## Cl occupying the oxygen site in a-InGaZnO₄, at an O site originally bonded to In at 2.06 Å, Zn at 2.16 Å, In at 2.21 Å, In at 2.24 Å
HSE06 results
remark: a learned potential made the glass; not checked against measurements; one site in one model; includes a lasting rearrangement of the glass
energy of reaction of ½Cl₂ with the oxygen vacancy of charge 0 to give a filled site of charge +1 (Fermi level at the bottom of the conduction band, negative if energetically favourable): -1.28 eV
energy of reaction of ½Cl₂ with the oxygen vacancy of charge +2 to give a filled site of charge +1 (Fermi level at the bottom of the conduction band, negative if energetically favourable): -2.31 eV